{"compound": "N2SnTi3", "space_group": "P6_3/mmc, #194", "method": "DFT-r2SCAN", "elongation of the equilibrium morphology": 1.18, "equilibrium crystal shape (ECS) flatness": 1, "fraction of the Wulff shape covered by the predominant {hkl} family [%]": 65, "average surface energy of the equilibrium crystal shape [J/m²]": 1.40, "energy of formation for a particle 5 nanometres in size [eV atom⁻¹]": -1.257, "equilibrium morphology sphericity": 0.92}
{"compound": "EuSe2", "space_group": "P4/nmm, #129", "method": "DFT-r2SCAN", "elongation of the equilibrium morphology": 1.01, "equilibrium crystal shape (ECS) flatness": 1, "average surface energy of the equilibrium crystal shape [J/m²]": 0.41, "energy of formation for a particle 5 nanometres in size [eV atom⁻¹]": -1.494, "{001} Wulff area fraction [%]": 21}
{"compound": "Li4Mg5O7", "space_group": "P-3m1", "method": "DFT-r2SCAN", "elongation of the equilibrium morphology": 1}
{"compound": "Ra2BaTiO5", "space_group": "I4/mcm", "method": "DFT-r2SCAN", "elongation of the equilibrium morphology": 1.1, "equilibrium crystal shape (ECS) flatness": 1, "fraction of the Wulff shape covered by the predominant {hkl} family [%]": 64, "average surface energy of the equilibrium crystal shape [J/m²]": 0.63, "energy of formation for a particle 5 nanometres in size [eV atom⁻¹]": -2.972, "equilibrium morphology sphericity": 0.91}